| formula | symmetry | functional | computed least direct gap [eV] |
|---|---|---|---|
| HgNa2S2 | C2/m, no. 12 | HSE06 | 3.55 |